When orthorhombic V<sub>6</sub>Mo<sub>5</sub>Ge (Immm) is calculated with r2SCAN meta-GGA, the bare plasma frequency ω<sub>pl</sub> is 3.72 eV, the Fermi velocity v<sub>F</sub> (rms) is 3.54 ×10⁵ m/s, the ρ<sub>0</sub> × λ is 13.7 ×10⁻¹⁶ Ω m², the ω<sub>p</sub>,min is 3.45 eV, the plasma frequency along the direction where it is highest is 4.03 eV and the ρλ product along the best axis is 11.3 ×10⁻¹⁶ Ω m².